Computed values

rhombohedral RbKLiAlF6 in R-3m | r²SCAN | CBM effective mass 0.54 m₀
monoclinic Y2VO5 in C2/c | r2SCAN+U | CBM effective mass 22.00 m₀